Calculations on substitutional selenium on the cadmium site in rock-salt cadmium oxide (1 in 16) with AM05 yield a density of electronic states g(E) within roughly 0.4 eV on either side of the Fermi level of 0.070 states/eV per atom.
With optB88-vdW, we obtain for a neutral zirconium-site vacancy (next to 2 O) in Zr6CO (R32) (32-atom cell) a density of electronic states g(E) within roughly 0.4 eV on either side of the Fermi level of 0.884 states/eV per atom.